CuInHfSe3 (Cmcm)
functional: r²SCAN+rVV10
bulk modulus B_0: 43 GPa

Cs2MgF4 (No. 139)
functional: DFT (r2SCAN)
bulk modulus B_0: 38 GPa

Sr4AgO6 (No. 15)
functional: DFT (r2SCAN)
bulk modulus B_0: 95 GPa

TlCaF5·H2O (Cm)
functional: r²SCAN+rVV10
bulk modulus B_0: 33 GPa

Mg3B2N4 (No. 68)
functional: DFT (r2SCAN)
bulk modulus B_0: 84 GPa

ZrCo2Be2 (No. 12)
functional: DFT (r2SCAN)
bulk modulus B_0: 140 GPa

PX-phase PbTiO3
functional: DFT (r2SCAN)
bulk modulus B_0: 68 GPa
experiment: PbTiO3 (tetragonal perovskite, P4mm): bulk modulus 85.7 GPa (X-ray diffraction)

Al2Si2O7 (No. 15)
functional: DFT (r2SCAN)
bulk modulus B_0: 146 GPa

TiPd2Be (No. 225)
functional: DFT (r2SCAN)
bulk modulus B_0: 174 GPa

Ca5Ge2Po2 (No. 64)
functional: DFT (r2SCAN)
bulk modulus B_0: 41 GPa

RhSnF7 (No. 74)
functional: DFT (r2SCAN)
bulk modulus B_0: 30 GPa

Ni14RuZn5N4 (No. 83)
functional: DFT (r2SCAN)
bulk modulus B_0: 209 GPa